Calculated properties

1. AlHf2NbO8 (space group I-4m2), -2.4% biaxial strain in the (001) plane: SevenNet-l3i5 (machine-learned potential) energy relative to the unstrained cell 15.73 meV/atom, mean in-plane stress, positive in tension -8.716 GPa
2. Zr3O (space group P6322), +1% biaxial strain in the (0001) plane: SevenNet-l3i5 (machine-learned potential) energy relative to the unstrained cell 1.755 meV/atom, mean in-plane stress, positive in tension 1.531 GPa